Tl4O3 [P21/m] | DFT-LDA | E_f: -0.73 eV atom⁻¹
Pd2BC2 [I4/mmm] | SevenNet-l3i5 (machine-learned potential) (remark: without LO-TO splitting) | top zone-centre optical mode: 1331 cm^-1
Sr2HfGeO6 [Fm-3m], at 5 GPa | DFT (PBEsol) | shear modulus (VRH average): 118.7 GPa | aggregate Young's modulus Y (VRH): 299.4 GPa | C12: 116.2 GPa | C44: 107.0 GPa
TlCdCl3 [Pm-3m] | DFT (PBEsol) (remark: without LO-TO splitting) | top zone-centre optical mode: 264 cm^-1